Computed values

DD-PBE0 on HSE06 geometries predicts that a pair made of scandium on the hafnium site and carbon on the oxygen site (Sc(Hf)–C(O)) in ordered Hf₀.₅Zr₀.₅O₂ (Pc) (polar orthorhombic phase, Hf and Zr in alternate (001) planes, charge 0, spin 1/2, on the O site with 2 Hf and 1 Zr at a mean 2.11 Å, about C1 symmetry, nucleus: Zr with 6 O at 2.04 to 2.34 Å and 1 C at 2.36 Å, 2.36 Å from the atom with the most spin) (remark: this charge is never the stable one; the isotropic part is numerically unsure by about 3 MHz; the isotropic part lacks core polarization) has an a_iso(⁹¹Zr) of -79.6 MHz.